formula	symmetry	theory	average volume per atom [Å^3/atom]
Ba2ZrGeO6	Fm-3m	vdW-DF-cx	13.3
HfZr4WN6	P3m1	r²SCAN-L	11.7